crystal; symmetry; system; functional; remark; result
Ba4CaInAl5; P-6m2; Hg substituting for Al (4-fold site), 1 in 20; HSE06; -; density of states within about 0.4 eV of the Fermi level 0.493 states/eV per atom
PtAg3 intermetallic; -; (11-20) surface slab, approximately 8 Å thick, {110} in cubic notation, with gold replacing the outermost silver; r2SCAN; doubtful; density of states within about 0.2 eV of the Fermi level 0.419 states/eV per atom